## amorphous InGaZnO4 cooled from the melt at 270 K/ps, In atom (neighbours O at 2.08, 2.15, 2.18 and 2.38 Å; nearest metal Ga at 2.99 Å; 1.13 Å from the defect) with the most spin in its sphere at an O vacancy (charge +1; the missing O was bonded to 2 In and 1 Ga; nearest metals In at 1.1 Å, In at 2.4 Å, Ga at 2.9 Å, Ga at 3.3 Å and Zn at 3.7 Å)
r²SCAN results
remark: not checked against measurements; a learned potential made the glass; the structure isn't a minimum in HSE06; this method's Ga and In couplings were 30 to 70% too small in two measured radicals; the isotropic part lacks core polarization; this form is never the stable one in HSE06
isotropic ¹¹⁵In HFCC: 3143 MHz
¹¹⁵In hyperfine interaction along the principal axis of weakest coupling: 3084 MHz
intermediate-magnitude principal value of the ¹¹⁵In hyperfine tensor: 3086 MHz
principal value of A(¹¹⁵In) with the largest magnitude: 3261 MHz

## H-Si(110) surface with each top Si atom singly terminated, etch step (*Si)(*SiH)2SiF + F2(g) → (*Si)(*SiH)SiF2 + *SiHF (F2 breaking the Si-Si chain bond), simulation cell of 1.25 nm²
r2SCAN+rVV10 results
remark: its k-points omit Γ, so the gap may be too wide
slab HOMO energy vs. vacuum before the reaction step: -5.45 eV
vacuum-referenced lowest unoccupied eigenvalue of the slab prior to the step: -3.37 eV